Computed values

compound & symmetry & case & method & remark & result \\
\hline
AlW7 & P2/m, #10 & - & DFT-PBEsol & - & crystal density 17.52 g/cm^3; avg. NN distance rNN 2.705 Å; a 2.727 Å; length of lattice vector b 8.879 Å; length of lattice vector c 5.231 Å; conventional unit cell angle β 100.5 deg \\
EuO2SSn & P4/mmm, #123 & - & MACE-MPA-0 (machine-learned potential) & - & compression modulus 92 GPa \\
O7ScSi2Y & C2/c, #15 & C2 order with 33% unlike pairs & DFT-PBE & doubtful: it includes the strain energy of another functional's geometry & formation energy -3.2 eV atom⁻¹ \\
CdHg4S5 & Imm2, #44 & - & DFT-PBEsol & - & VRH shear modulus G 16.10 GPa; VRH-averaged elastic modulus E 44.36 GPa; isotropic Poisson ratio (VRH) 0.378; longitudinal wave velocity of the polycrystalline aggregate 3.412 km/s; vt (polycrystal) 1.513 km/s; Debye temperature from elastic constants 173.0 K \\
ClCu3S3Te & R3m, #160 & +1% biaxial strain in the (11-20) plane & DFT-PBE & doubtful & εs 14 \\
WTe2 & - & sheet & DFT (LDA) & - & CBM depth below vacuum 3.7 eV \\
AsAuCa & P63/mmc, #194 & +2% biaxial strain in the (10-10) plane & DFT-PBEsol & - & strain energy per atom 5.649 meV per atom; average in-plane normal stress (+ tensile, − compressive) 2.066 GPa \\
CuSn & Pm-3m, #221 & - & DFT (r2SCAN) & - & mean density of states in a window of roughly ±0.2 eV centred on EF 0.378 states/eV per atom; Fermi-surface average of vF 13.45 10⁵ m/s \\